First-principles data

| Compound | System | Method | Remark | ²⁹Si isotropic hyperfine coupling constant [MHz] | ²⁹Si anisotropic hyperfine parameter b (with A∥ = a + 2b) [MHz] |
|---|---|---|---|---|---|
| Si | (Feᵢ + Hᵢ) complex, charge +2, spin 3/2, about Cs symmetry, nucleus: Si with 4 Si at 2.36 to 2.41 Å and 1 Fe at 2.77 Å, 2.77 Å from the atom with the most spin, mean of 2 alike | PBEsol on HSE06 geometries | the isotropic part lacks core polarization | -4.49 | -0.70 |